With v2-sregTM, we obtain for SnFe5 [P2/m] a net moment of 1.95 μB per atom. Calculations on the neutral N vacancy (V_N) in Ti4BN2 [Cmcm] (42-atom supercell, referenced to the pure elements) with PBEsol yield a defect formation energy of 4.36 eV.